Calculated properties

| compound | space group | case | method | remark | result |
|---|---|---|---|---|---|
| sodium silver gold selenide Na2AgAuSe2 | P-6m2, #187 | - | r2SCAN meta-GGA | - | cell volume per atom 22.7 A^3/atom |
| Ba2PtNiS6 | Fm-3m | at 2 GPa | DFT (PBEsol) | - | computed bandgap energy 0.00 eV |
| Ag2BaSiSe2Te2 | Fmm2, #42 | +3% axial strain along [001] at fixed cross-section | DFT (PBEsol) | - | computed bandgap energy 0.29 eV |
| intermetallic Mo2Ru3 | P3m1, #156 | -0.75% [0001] uniaxial strain | DFT (PBEsol) | - | computed bandgap energy 0.00 eV |
| SrCaPt2O6 | C2/m | - | r2SCAN meta-GGA | - | cell volume per atom 11.9 A^3/atom |
| intermetallic Sr2Pd3CuBi4 | P-4m2, #115 | -1.6% [100] uniaxial strain | r2SCAN meta-GGA | doubtful | elastic strain energy 0.223 meV per atom |
| Al2Ga3P2Sb3 | I-4m2, #119 | +4.5% shear deformation between [110] and [001] | HSE06 hybrid DFT | - | computed bandgap energy 0.86 eV |
| BaSbAs | P2_1/m, #11 | +0.5% [001] uniaxial strain | r2SCAN meta-GGA | - | cell volume per atom 32.9 A^3/atom |
| PbGaZn4Ag2Ba2 | C2, #5 | -2.4% [010] uniaxial strain | r2SCAN meta-GGA | - | N(E) within ~0.2 eV of EF 0.403 states/eV per atom; elastic strain energy 1.675 meV per atom; axial stress under uniaxial loading (tensile positive) -1.097 GPa |
| AgC2N3 (silver dicyanamide) | Cmcm, #63 | - | DFT (PBEsol) | doubtful | orientationally averaged effective hole mass (harmonic average) 1.241 m₀ |
| barium strontium magnesium silicide BaSrMg2Si2 | P4mm, #99 | - | MACE-MPA-0 (machine-learned potential) | - | cell volume per atom 27.4 A^3/atom |
| Ni3Sn2Bi | Cmcm | - | r2SCAN meta-GGA | - | enthalpy of formation -0.14 eV/atom |
| V2CrCN2 | Fmmm, #69 | ε_biax = +0.5% in the (001) plane | MACE-MPA-0 (machine-learned potential) | - | elastic strain energy 0.855 meV per atom; direction-averaged in-plane stress σip (positive for tension) 3.151 GPa |
| intermetallic YRuAu | Imma, #74 | - | PET-OMat-S (machine-learned potential) | - | enthalpy of formation -0.43 eV/atom |
| manganese osmium germanide Mn4OsGe | Cmmm, #65 | - | HSE06 hybrid DFT | doubtful | cell volume per atom 15.8 A^3/atom |
| MnCd4S4Se | I-4, #82 | FM state | r2SCAN meta-GGA | - | conduction-band effective mass 0.13 m₀ |